First-principles data

HSE06 predicts that CdHg2Zn2Se5 in R3m (R3m order with 12% unlike pairs) has a calculated band gap E_g of 0.8 eV. HISS gives cubic perovskite BaNpO3 a maximum spin magnetic moment on a single atom of 2.608 μ_B. EAM (force field) predicts that AgW3 intermetallic in No. 225 (remark: doubtful: the cell is unstable against strain in DFT) has a polycrystalline longitudinal elastic wave velocity v_l of 5.106 km s⁻¹, an aggregate shear-wave velocity V_S of 2.582 km s⁻¹ and an elastic-constant Debye temperature T_D of 337.5 K. HSE06 predicts that Sc6TeSe4 in No. 12 has a D(E) averaged from about 0.4 eV below to about 0.4 eV above E_F of 0.425 states/eV per atom. PBEsol gives the radium nickel chloride RaNiCl6 in No. 166 (in the RaPdCl6 lattice) a single-crystal elastic constant C44 of 5.81 GPa, a Poisson's ratio ν_H in the Hill approximation of 0.379, a polycrystalline longitudinal elastic wave velocity v_l of 2.303 km s⁻¹, an aggregate shear-wave velocity V_S of 1.017 km s⁻¹ and an elastic-constant Debye temperature T_D of 116.3 K. optB88-vdW predicts that TiMoCN in P4/mmm (remark: without LO-TO splitting) has an ω_max(Γ) of 578 cm-1. r2SCAN predicts that NbVRu4Zn2 intermetallic in No. 123 has a lattice parameter a of 3.074 Å, a cell length c of 11.84 Å, a density of 10.08 g/cm3, an avg. NN distance r_NN of 2.622 Å, a shortest Nb–X distance (X in the first shell) of 2.665 Å and a longest Nb–X distance (X = first-shell neighbor) of 2.665 Å. PET-OMat-S (machine-learned potential) predicts that In2Sn5 in R-3m has a formation energy per atom of 0.0 eV atom⁻¹.